Simulation summary

[scalar-relativistic ωB97M-V] single gas-phase pair of neutral P and Bi atoms, zero of energy at infinitely separated atoms, lowest electronic state obtained (remark: not checked against measurements): E_int at R = 0.7 Å = 629.0 eV, E_int at R = 0.8 Å = 384.7 eV, E_int at R = 0.9 Å = 240.3 eV